formula; symmetry; method; result
Sc₃Rh₂Ga; P4/mmm; r²SCAN; "field gradient Vzz (Rh) -1.63 ×10²¹ V/m²; field gradient's asymmetry (Rh) 0.00; field gradient Vzz (Ga) -0.33 ×10²¹ V/m²; field gradient's asymmetry (Ga) 0.00; quadrupole coupling size (Ga) 1.37 MHz; highest NQR line (Ga) 0.684 MHz"
Sr3Ag2Sc2O5S2; I4/mmm; r²SCAN; "field gradient Vzz (S) 4.26 ×10²¹ V/m²; field gradient's asymmetry (S) 0.00; quadrupole coupling size (S) 7.15 MHz; highest NQR line (S) 3.58 MHz"
MoO3; Cmcm; r²SCAN; "field gradient Vzz (Mo) -9.77 ×10²¹ V/m²; field gradient's asymmetry (Mo) 0.71; quadrupole coupling size (Mo) 5.20 MHz; highest NQR line (Mo) 1.44 MHz"
Cu₄MnS₄; I4̄2m; r²SCAN; "field gradient Vzz (Mn) 0.65 ×10²¹ V/m²; field gradient's asymmetry (Mn) 0.00; quadrupole coupling size (Mn) 5.21 MHz; highest NQR line (Mn) 1.56 MHz; field gradient Vzz (S) 2.25 ×10²¹ V/m²; field gradient's asymmetry (S) 0.35"
PuRu2SiC; Cmcm; r²SCAN; "field gradient Vzz (C) -2.66 ×10²¹ V/m²; field gradient's asymmetry (C) 0.23"
ScHf₂Al₂; P4/mbm; r²SCAN; "field gradient Vzz (Sc) 1.22 ×10²¹ V/m²; field gradient's asymmetry (Sc) 0.00; quadrupole coupling size (Sc) 6.49 MHz; highest NQR line (Sc) 1.39 MHz; field gradient Vzz (Hf) -26.1 ×10²¹ V/m²; field gradient's asymmetry (Hf) 0.40"
LuHPo; P6̄m2; r²SCAN; "field gradient Vzz (Lu) 4.76 ×10²¹ V/m²; field gradient's asymmetry (Lu) 0.00; quadrupole coupling size (Lu) 402 MHz; highest NQR line (Lu) 86.1 MHz; field gradient Vzz (H) -0.34 ×10²¹ V/m²; field gradient's asymmetry (H) 0.00"
Fe₃Rh₂Pd; P4/mmm; r²SCAN; "field gradient Vzz (Rh) 2.39 ×10²¹ V/m²; field gradient's asymmetry (Rh) 0.00; field gradient Vzz (Pd) -1.74 ×10²¹ V/m²; field gradient's asymmetry (Pd) 0.00; quadrupole coupling size (Pd) 27.8 MHz; highest NQR line (Pd) 8.34 MHz"